LaIrZn [P-62m]; DFT (r2SCAN); shear modulus: 31 GPa; Young's modulus: 84 GPa
SmFe2SiC [Cmcm]; DFT-PBE; shear modulus: 65 GPa; Young's modulus: 172 GPa
KNbO3 [Pm-3m]; DFT (r2SCAN); shear modulus: 125 GPa; Young's modulus: 310 GPa
CuGaGeS4 [I-4]; DFT (r2SCAN); shear modulus: 31 GPa; Young's modulus: 77 GPa
ThCoGe [P4/nmm]; DFT (r2SCAN); shear modulus: 53.9 GPa; Young's modulus: 136 GPa
TiCrAlC [P-6m2]; DFT (r2SCAN); shear modulus: 122 GPa; Young's modulus: 286 GPa
B2 LuIr [Pm-3m]; DFT-PBE; shear modulus: 46 GPa; Young's modulus: 125 GPa
Sr2RuH6 [Fm-3m]; DFT-PBE; shear modulus: 32 GPa; Young's modulus: 78 GPa
Li2CeAs2 [P-3m1]; DFT (r2SCAN); shear modulus: 32.8 GPa; Young's modulus: 81 GPa
RbAuBr4 [P21/c]; DFT (r2SCAN); shear modulus: 5 GPa; Young's modulus: 12 GPa
Na2SO4 [I-42m]; DFT-PBE; shear modulus: 9.9 GPa; Young's modulus: 27 GPa [experiment: Na2SO4 (thenardite, Fddd): shear modulus 22.3 GPa (single crystal, 298 K, isotropic average)]
W [Pm-3n]; DFT-PBE; shear modulus: 137 GPa; Young's modulus: 356 GPa [experiment: W (Im-3m): shear modulus 150 GPa (approximate); W (bcc, Im-3m): Young's modulus 407 GPa (298 K)]
antifluorite Rb2O; DFT (r2SCAN); shear modulus: 11 GPa; Young's modulus: 28 GPa
Zr4W3 [P6/mmm]; DFT-PBE; shear modulus: 47 GPa; Young's modulus: 128 GPa
IrInSn [P4/nmm], without spin polarization; DFT (r2SCAN); shear modulus: 35 GPa; Young's modulus: 97 GPa
Au2HgP2 [Cmcm]; r2SCAN+rVV10; shear modulus: 27 GPa; Young's modulus: 74 GPa
YThW2N6 [Imm2]; DFT (r2SCAN); shear modulus: 124.4 GPa
GdGa2 [P6/mmm]; DFT (r2SCAN); shear modulus: 63 GPa
DyAu2Ga [P21/c]; DFT-PBE; shear modulus: 32 GPa; Young's modulus: 88 GPa
Al3BO6 [P-1]; DFT (r2SCAN); shear modulus: 160.1 GPa; Young's modulus: 386 GPa
CuAuIn2Te4 [P-421m]; r2SCAN+rVV10; shear modulus: 14.6 GPa; Young's modulus: 38.5 GPa
ordered Rb0.5K0.5BeVO4 [P-3m1]; r2SCAN+rVV10; shear modulus: 23 GPa; Young's modulus: 59 GPa
Lu2HfO5 [Cc]; DFT (r2SCAN); shear modulus: 70 GPa; Young's modulus: 185 GPa
KB2C [I4/mmm]; DFT (r2SCAN); shear modulus: 43 GPa; Young's modulus: 104 GPa
Hf2NiP2 [P63/mmc]; DFT (r2SCAN); shear modulus: 95.3 GPa; Young's modulus: 243 GPa
Ba(OH)2·H2O [Pmc21]; r2SCAN+rVV10; shear modulus: 18 GPa; Young's modulus: 48 GPa
Fe4B6O13 [P1]; r2SCAN+U; shear modulus: 36 GPa; Young's modulus: 94 GPa
LaNi2 [P6/mmm]; DFT-PBE; shear modulus: 23.9 GPa; Young's modulus: 66 GPa
Re5RuB2 [Cm]; DFT (r2SCAN); shear modulus: 185.1 GPa; Young's modulus: 477 GPa
CuZn2GaS4 [I-4]; DFT (r2SCAN); shear modulus: 37 GPa; Young's modulus: 97 GPa
Cs3Ag3P2 [R-3m]; r2SCAN+rVV10; shear modulus: 9 GPa; Young's modulus: 25 GPa
PrFe2Si2 [I4/mmm], without spin polarization; DFT (r2SCAN); shear modulus: 86.1 GPa; Young's modulus: 210 GPa